tetragonal V5CrGa2 [I4/mmm]
functional: r²SCAN
largest sphere-integrated spin magnetic moment: 0.78 μB
energy of the lowest competing magnetic order relative to the lowest altermagnetic order: -11 meV per magnetic atom